When Fe2MoO6 in Cc is calculated with HSE, the average altermagnetic splitting ⟨ΔE⟩ from HSE06 is 0.129 eV.